DFT results

tetragonal InCsBr₃ in I4/mmm, no. 139, Hg atom occupying an In lattice site (site 1 of 2), site fraction 1/6
functional: r2SCAN
lattice constant a: 8.064 Å
lattice constant c: 11.49 Å
mean distance from the doped site to its 6 nearest neighbours: 2.963 Å
change in volume per atom: -2.392 %

cubic ZnAl₃Mn₄ in Im3̄m, no. 229
functional: PBEsol+DMFT
largest lasting moment of a d shell in the paramagnet: 2.227 μB
largest instantaneous moment of a d shell: 2.734 μB

trigonal SnFe₂Ba₃O₉ in P3̄m1, no. 164
functional: PBEsol
net magnetic moment: 0.5 μB per atom

orthorhombic Nb₂TiGe₆ in C222, no. 21
functional: r2SCAN
density of states within about 0.4 eV of the Fermi level: 0.310 states/eV per atom

CuAl2-type In₂Ag, Au atom occupying an Ag lattice site, site fraction 1/8
functional: rMS-RPBEl
remark: doubtful: it includes the strain energy of another functional's geometry
substitution energy: -0.5 eV

Ga7P6As in Cm, Te substituting for P (site 4 of 6), 1 in 12
functional: LDA
remark: doubtful: it includes the strain energy of another functional's geometry
substitution energy: 1.4 eV

tetragonal Sn₄ZnRu in I4/mcm, no. 140, neutral Sn vacancy defect, relative to the pure elements, supercell of 24 atoms
functional: MS-B86bl
remark: doubtful: it includes the strain energy of another functional's geometry
formation energy: 1.0 eV

rhombohedral BiCd₂YO₆ in R3, no. 146, neutral interstitial H atom, simulation box of 30 atoms
functional: r2SCAN
net spin moment of the cell: 0.960 μB
largest spin moment on one atom: 0.189 μB